Simulation summary

- bond scission of adsorbed N2H4 that gives NH2NH* and H* on ruthenium (0001): rev-vdW-DF2 (remark: not checked against measurements) reaction energy (each species adsorbed separately) -0.74 eV
- the reaction H2O* → OH* + H* on Mo(110) precovered with 2.3 (Cp) per nm², 1.75 nm² cell: rev-vdW-DF2 (remark: not checked against measurements) reaction energy (each species adsorbed separately) -1.37 eV